Calculated properties

compound; space group; system; theory; remark; result; experiment
HfZrTiN3; Imm2; (010) surface, 9.0 Å film; SevenNet-0 (machine-learned potential); -; surface energy per unit area 1.16 J/m²; -
Mg2GeSiO6; R3; Sb-on-Ge substitution (SbGe), 1/4 substitution; DFT-PBE; -; "total magnetization of the cell 1 Bohr magnetons; maximum local spin moment 0.246 Bohr magnetons"; -
IrTe2 (iridium ditelluride); P-3m1; -; DFT (LDA); -; mean density of states in a window of roughly ±0.4 eV centred on EF 0.529 states/eV per atom; -
CaF2-type cobalt disilicide; -; -; revPBE; -; "mean density of states in a window of roughly ±0.2 eV centred on EF 0.339 states/eV per atom; mean Fermi speed 7.500 10⁵ m/s"; -
YNbO4 (yttrium niobate); P21; (100) face, 15.6 Å thick film; DFT-PBE; -; CBM depth below vacuum 3.91 eV; -
Hf6CN5; C2/m; -; DFT-PBEsol; -; mean density of states in a window of roughly ±0.4 eV centred on EF 0.265 states/eV per atom; -
SnHf3O8(001) slab; Immm; 10.2 Å thick film; DFT-PBE; doubtful: it includes the strain energy of another functional's geometry; surface energy per unit area 1.30 J/m²; -
W2Mo(001) slab; Fmmm; 6.7 Å thick film; DFT-PBEsol; doubtful: it includes the strain energy of another functional's geometry; surface energy per unit area 3.61 J/m²; -
Sb2Se2Te; R3m; sheet, 2-layer-thick film; PBE+D3(BJ); doubtful; CBM depth below vacuum 4.21 eV; -
In2AlSb3(100) slab; I-4m2; 9.1 Å thick film; DFT-r2SCAN; -; CBM depth below vacuum 3.87 eV; -
CoFe; P21/m; (010) surface, 11.8 Å film; DFT (LDA); -; vacuum work function 5.17 eV; -
MoGe(10-10) slab; P6/mmm; 10.9 Å thick film; revPBE; -; vacuum work function 4.02 eV; -
TiIrSi2(010) slab; P21/m; 8.0 Å thick film; DFT-PBE; -; mean density of states in a window of roughly ±0.2 eV centred on EF 0.624 states/eV per atom; -
Ti8CN3; C222; -; DFT-PBEsol; -; cell volume per atom 12.5 Å^3/atom; -
Ge2SiN4; I-42d; -; HSE06@PBE; -; "theoretical width of the largest electronic gap close to EF 4.144 eV; theoretical highest occupied to lowest unoccupied eigenvalue gap 4.144 eV"; -
SnSTe; P3m1; sheet, 2-layer-thick film; rev-vdW-DF2; -; mean density of states in a window of roughly ±0.2 eV centred on EF 0.410 states/eV per atom; -
CrSi2; P6422; (0001) surface, 8.5 Å film; DFT-PBEsol; doubtful; vacuum work function 4.30 eV; CrSi2 (P6222): work function = 3.78 eV
SnGeSi; P3m1; -; DFT (LDA); -; mean density of states in a window of roughly ±0.4 eV centred on EF 0.067 states/eV per atom; -
GeSiO4; Pmn21; (100) surface, 4.1 Å film; PBE0@PBE; -; theoretical Eg^dir 2.910 eV; -
MoReS4; Pmma; sheet, 2-layer-thick film; DFT (LDA); -; vacuum work function 4.68 eV; -
CuNi3Sn2; -; (001) film, t_film ≈ 13 Å, surface ∥ parent {001}_tet, In replacing the outermost Sn; PBEsol+SOC; -; mean density of states in a window of roughly ±0.2 eV centred on EF 0.690 states/eV per atom; -
ZrMoCN; P3m1; -; PET-OMat-S (machine-learned potential); -; K0 261 GPa; -
LaMnSi2(001) slab; Cmcm; 8.1 Å thick film; PET-OMat-S (machine-learned potential); -; surface energy per unit area 1.28 J/m²; -
SnP (tin monophosphide); I4mm; -; DFT (LDA); -; "mean density of states in a window of roughly ±0.2 eV centred on EF 0.252 states/eV per atom; mean Fermi speed 13.50 10⁵ m/s"; -